Calculated properties

Within HSE06, a (100) film of RuIn3 (thickness ≈ 7 Å, Pb substituted for the outermost In) (remark: doubtful: this k-mesh is coarse for a metal) is found to have a work function of 4.1 eV.